{"compound": "CrBiF6", "space_group": "R-3", "method": "HSE06 hybrid DFT", "calculated direct band gap [eV]": 5.26, "calculated energy gap including spin-orbit interaction [eV]": 4.54}
{"compound": "Hg3CdS4", "space_group": "Pmn21", "method": "GW (G0W0@HSE06)", "calculated direct band gap [eV]": 1.14, "quasiparticle renormalization factor Z at the VBM": 0.76, "quasiparticle residue at the bottom of the conduction band": 0.80, "calculated energy gap including spin-orbit interaction [eV]": 1.10, "calculated direct band gap with SOC [eV]": 1.10}
{"compound": "C12H12Br2CdN2", "space_group": "C2/c", "method": "HSE06 hybrid DFT", "calculated direct band gap [eV]": 3.77, "calculated energy gap including spin-orbit interaction [eV]": 3.68}
{"compound": "CoC2N4H2", "space_group": "Pnnm", "method": "HSE06 hybrid DFT", "calculated direct band gap [eV]": 3.46}
{"compound": "C18H11F", "space_group": "P2_1", "method": "HSE06 hybrid DFT", "calculated direct band gap [eV]": 2.34, "calculated energy gap including spin-orbit interaction [eV]": 2.30}
{"compound": "In2CeRbI6", "space_group": "R3", "method": "HSE06 hybrid DFT", "calculated direct band gap [eV]": 3.03}
{"compound": "KFrBr2", "space_group": "R-3m", "method": "HSE06 hybrid DFT", "calculated direct band gap [eV]": 5.16, "calculated energy gap including spin-orbit interaction [eV]": 4.96, "calculated direct band gap with SOC [eV]": 4.96}
{"compound": "SnBiS2Cl", "space_group": "C2/m", "method": "HSE06 hybrid DFT", "calculated direct band gap [eV]": 1.33, "calculated energy gap including spin-orbit interaction [eV]": 0.63, "calculated direct band gap with SOC [eV]": 0.89}
{"compound": "NaSF5", "space_group": "Pnma", "method": "HSE06 hybrid DFT", "calculated direct band gap [eV]": 7.06, "calculated energy gap including spin-orbit interaction [eV]": 7.05}
{"compound": "ZrBaF6", "space_group": "R-3", "method": "HSE06 hybrid DFT", "calculated direct band gap [eV]": 9.12, "calculated energy gap including spin-orbit interaction [eV]": 8.95}
{"compound": "Cs3TcF7", "space_group": "P4/mbm", "method": "HSE06 hybrid DFT", "calculated direct band gap [eV]": 4.95}
{"compound": "PbRbBr2Cl", "space_group": "I4/mcm", "method": "HSE06 hybrid DFT", "calculated direct band gap [eV]": 2.82, "calculated energy gap including spin-orbit interaction [eV]": 1.67, "calculated direct band gap with SOC [eV]": 1.67}
{"compound": "AlBiO3", "space_group": "P4mm", "method": "r2SCAN meta-GGA", "calculated direct band gap [eV]": 2.99, "calculated energy gap including spin-orbit interaction [eV]": 2.01}
{"compound": "Ca6Sb3P", "space_group": "P2_1/c", "method": "HSE06 hybrid DFT", "calculated direct band gap [eV]": 1.51, "calculated energy gap including spin-orbit interaction [eV]": 1.44, "calculated direct band gap with SOC [eV]": 1.44}
{"compound": "WCsF7", "space_group": "Pa-3", "method": "HSE06 hybrid DFT", "calculated direct band gap [eV]": 6.46, "calculated energy gap including spin-orbit interaction [eV]": 6.36, "calculated direct band gap with SOC [eV]": 6.38}
{"compound": "K3NpO4(OH)2·2H2O", "space_group": "P21/c", "method": "r2SCAN meta-GGA", "calculated direct band gap [eV]": 1.81, "calculated energy gap including spin-orbit interaction [eV]": 1.49}
{"compound": "C15H12N6OPbS2", "space_group": "P-1", "method": "HSE06 hybrid DFT", "calculated direct band gap [eV]": 3.24, "calculated energy gap including spin-orbit interaction [eV]": 3.19, "calculated direct band gap with SOC [eV]": 3.22}
{"compound": "PbCa5Se6", "space_group": "C2/m", "method": "HSE06 hybrid DFT", "calculated direct band gap [eV]": 3.48, "calculated energy gap including spin-orbit interaction [eV]": 3.07, "calculated direct band gap with SOC [eV]": 3.28}
{"compound": "C13H20Cl2N2Ru", "space_group": "Cc", "method": "HSE06 hybrid DFT", "calculated direct band gap [eV]": 4.00, "calculated energy gap including spin-orbit interaction [eV]": 3.99}
{"compound": "CoFeBr6", "space_group": "C2/m", "method": "HSE06 hybrid DFT", "calculated direct band gap [eV]": 0.38}
{"compound": "C14H12N2O", "space_group": "P-1", "method": "HSE06 hybrid DFT", "calculated direct band gap [eV]": 3.50, "calculated energy gap including spin-orbit interaction [eV]": 3.46}
{"compound": "Cs3Nd2SmS6", "space_group": "C2/m", "method": "HSE06 hybrid DFT", "remark": "4f levels left out", "calculated direct band gap [eV]": 3.27}
{"compound": "VCr2Li3O6", "space_group": "C2/m", "method": "r²SCAN+U", "calculated direct band gap [eV]": 1.57}
{"compound": "AgLi2P2O7", "space_group": "C2/c", "method": "HSE06 hybrid DFT", "calculated direct band gap [eV]": 2.44}
{"compound": "Ga2MnO4", "space_group": "I-4", "method": "HSE06 hybrid DFT", "calculated direct band gap [eV]": 2.98}
{"compound": "SrAl3B4O12", "space_group": "R32", "method": "r2SCAN meta-GGA", "calculated direct band gap [eV]": 0.11}
{"compound": "Ca3Nb4O12F2", "space_group": "R-3m", "method": "HSE06 hybrid DFT", "calculated direct band gap [eV]": 4.52, "calculated energy gap including spin-orbit interaction [eV]": 4.19}
{"compound": "terlinguaite (Hg2OCl)", "method": "r²SCAN+rVV10", "calculated direct band gap [eV]": 2.47, "calculated energy gap including spin-orbit interaction [eV]": 2.18}
{"compound": "SrTe3O8", "space_group": "P4_2/m", "method": "GW (G0W0@r²SCAN)", "calculated direct band gap [eV]": 4.35, "quasiparticle renormalization factor Z at the VBM": 0.78, "quasiparticle residue at the bottom of the conduction band": 0.81, "calculated energy gap including spin-orbit interaction [eV]": 4.26, "calculated direct band gap with SOC [eV]": 4.31}
{"compound": "alpha-CrPO4", "method": "HSE06 hybrid DFT", "calculated direct band gap [eV]": 4.48}
{"compound": "Na6AuF12", "space_group": "P-1", "method": "HSE06 hybrid DFT", "calculated direct band gap [eV]": 2.40, "calculated energy gap including spin-orbit interaction [eV]": 2.39}
{"compound": "BaCaAlF7", "space_group": "P2/c", "method": "HSE06 hybrid DFT", "calculated direct band gap [eV]": 9.50, "calculated energy gap including spin-orbit interaction [eV]": 9.50}